DFT results

Crystal, Symmetry, Case, Functional, Remark, Result
Sc₅Si₂Bi, Fmmm, -, HSE06, -, density of states within about 0.4 eV of the Fermi level 0.860 states/eV per atom
Co₂Ta, Fd3̄m, -, PBEsol+DMFT, -, largest lasting moment of a d shell in the paramagnet 0.237 μB; largest instantaneous moment of a d shell 1.477 μB
Cu3Si, P63/mmc, "(0001) surface, 8.1 Å film", PBEsol, -, density of states within about 0.2 eV of the Fermi level 0.274 states/eV per atom
CuSbS, Pnma, "Sb-site Nb (Nb_Sb), site fraction 1/8", r2SCAN, doubtful, substitution energy 1.0 eV